- ordered Na$_{0.5}$Li$_{0.5}$S (P3m1, #156), -1.5% biaxial strain parallel to (0001): PBEsol electron effective mass 0.45 m₀
- ordered W$_{0.5}$Mo$_{0.5}$Te$_{2}$, two-dimensional (2D) nanosheet, uniaxial Δa/a$_{0}$ = +6% at fixed transverse dimensions, with a the shortest lattice vector: PBE electron effective mass 0.38 m₀
- SnTiO$_{3}$ (Amm2, #38), pressurized to 2.5 GPa: PBE electron effective mass 0.99 m₀
- HfZrSi2O8 (Amm2), at 1.5 GPa: PBE electron effective mass 0.38 m₀
- Li$_{2}$CdSiO$_{4}$ (C2/m, #12), +2.4% biaxial strain in (001), no Poisson relaxation: PBE electron effective mass 0.40 m₀
- beta-silver orthovanadate: r2SCAN electron effective mass 0.67 m₀
- hexagonal boron nitride: optB88-vdW electron effective mass 0.52 m₀
- K2SeBr6 (Fm-3m), -0.5% uniaxial strain along [110]: LDA (remark: doubtful) electron effective mass 0.26 m₀
- high-temperature lanthanum borate: PBE electron effective mass 2.37 m₀
- Ga5AlAs6 (Cm): PBE electron effective mass 0.03 m₀
- Ga$_{2}$AlNAs$_{2}$ (I$\bar{4}$m2, #119): r2SCAN electron effective mass 0.08 m₀
- TiSiC$_{2}$ (P3m1, #156): PBE electron effective mass 0.68 m₀
- ordered Sn$_{0.25}$Si$_{0.75}$O$_{2}$ (P2/m, #10): r2SCAN electron effective mass 0.45 m₀
- CuInW2O8 (P2): PBEsol (remark: doubtful) electron effective mass 1.97 m₀
- β-bismuth trifluoride, -3% biaxial strain parallel to (001): PBE (remark: doubtful) electron effective mass 1.16 m₀
- M'-type yttrium tantalate: PBE electron effective mass 1.81 m₀
- Ba$_{3}$ZrTi$_{2}$O$_{9}$ (Pmm2, #25): LDA electron effective mass 0.67 m₀
- ordered Ge$_{0.125}$Si$_{0.875}$ (Amm2, #38), +0.5% biaxial strain parallel to (100): optB86b-vdW electron effective mass 0.32 m₀
- ordered Mg$_{0.2}$Zn$_{0.8}$O (Imm2, #44): r2SCAN electron effective mass 0.23 m₀
- InGaO$_{3}$ (R32, #155): LDA electron effective mass 0.15 m₀
- ordered CuIn$_{0.5}$Al$_{0.5}$O$_{2}$ (P2/m, #10): PBE electron effective mass 0.55 m₀
- Cs$_{2}$Li$_{2}$SiO$_{4}$ (P$\bar{1}$, #2): PBE electron effective mass 0.47 m₀
- barium chloride (Pnma, #62), -2.25% biaxial strain in (100), no Poisson relaxation: rSCAN electron effective mass 0.63 m₀
- K$_{4}$AgAlSn$_{2}$ (C2/m, #12): PBEsol (remark: doubtful: the gap is so narrow that the bands may be inverted) electron effective mass 0.31 m₀